Compound & Space group & Theory & E_form [eV atom⁻¹] \\
\hline
La₆RuIrPt₂ & R3 & r2SCAN meta-GGA & -0.76 \\